Calculations on LaYAl2O6 [No. 44] (-0.8% uniaxial deformation along [100]) with r²SCAN yield an average electron effective mass of 0.77 m0.
Calculations on Ru2HfVN4 [No. 160] with AM05 yield a total magnetic moment per atom of 0.13 μB/atom.
Calculations on Fe3Pd8 [C2/m] with EAM (force field) yield a bulk modulus K of 198 GPa.
Calculations on Ba2Pt2Au2BiAsSn2 [No. 6] with TPSS (remark: doubtful) yield a mean density of states in a window of roughly ±0.2 eV centred on EF of 0.324 states/eV per atom.
Calculations on LiYTi2O6 [No. 146] (uniaxial ε_[11-20] = +1%, ε⊥ = 0) with r²SCAN yield a strain-induced change in total energy of 0.760 meV/atom and a uniaxial stress σ (positive in tension) of 2.644 GPa.
Calculations on Sc2CI2 [No. 164] with HSE06+D3(BJ) yield a theoretical direct band gap of 1.936 eV.
Calculations on LiScHfCoCu2Al3 [No. 6] with GGA-PBEsol (remark: without LO-TO splitting) yield a highest-frequency Γ mode without LO–TO splitting of 389 1/cm.
Calculations on Sc6WO12 [No. 148] ((0001) in-plane biaxial strain of -1.2%) with GGA-PBEsol (remark: doubtful) yield an average electron effective mass of 3.51 m0.
With r²SCAN, we obtain for Pd7Ge2Si2 [No. 156] a formation energy of -0.41 eV per atom.
Calculations on Mn2Rh3Sb [No. 164] ((0001) in-plane biaxial strain of +3%) with r²SCAN yield a mean atomic volume of 15.6 Å^3/atom.
With r²SCAN, we obtain for TaNb2Si6 [I212121] (I212121 order with 67% unlike pairs) a formation energy of -0.51 eV per atom.
With GGA-PBEsol, we obtain for Ba2Sc2O5 [No. 55] (at 2 gigapascals) a median photon energy of the optical transitions of 7.964 eV.
Calculations on HfZr2S4Se2 [No. 164] with MACE-MPA-0+D3(BJ) (machine-learned potential) yield a formation energy of -1.57 eV per atom.
With HSE, we obtain for ordered Hg0.5Zn0.5Se0.5Te0.5 [No. 31] (remark: doubtful: it includes the strain energy of another functional's geometry) a formation energy of -0.50 eV per atom.
Calculations on In6AlSb7 [No. 146] with vdW-DF3-opt1 yield a Hill-averaged shear modulus GH of 19.96 GPa, a Hill Young's modulus EH of 51.88 GPa, a stiffness matrix element C11 of 73.78 GPa, a stiffness matrix element C12 of 30.22 GPa, a stiffness matrix element C13 of 25.76 GPa and a stiffness matrix element C33 of 77.69 GPa.
With rVV10, we obtain for HfSnSe2Te2 [No. 8] (lattice fixed to that of HfTiSe2Te2) a bulk modulus K of 47 GPa.
Calculations on HgIn4As4Se [No. 160] with vdW-DF2 yield a formation energy of -0.19 eV per atom.
Calculations on Ti2VMoSe8 [No. 8] with PBEsol+DMFT yield a long-time d-shell moment in the paramagnet (maximum over sites) of 0.819 Bohr magnetons, a max. instantaneous d moment of 1.910 Bohr magnetons and a quasiparticle mass enhancement of 1.537.
With HSE, we obtain for Hf4N3 [C2/m] a mean atomic volume of 13.2 Å^3/atom.
With PET-OMat-S (machine-learned potential), we obtain for BaAgGa3 [No. 107] a bulk modulus K of 44 GPa.
Calculations on FeOBr [P2/c] with LDA+U yield a maximum site-projected spin moment of 3.955 Bohr magnetons.
Calculations on pyrite-type SiP2 [Pa-3] with PBEsol+SOC (remark: doubtful: it includes the strain energy of another functional's geometry) yield a formation energy of -0.21 eV per atom.
With DFT-LDA, we obtain for AsO2 [Pmna] a theoretical E_gap of 0.00 eV.
With MS-B86bl, we obtain for Lu4ScGa5 [No. 123] (remark: doubtful: it includes the strain energy of another functional's geometry) a formation energy of -0.58 eV per atom.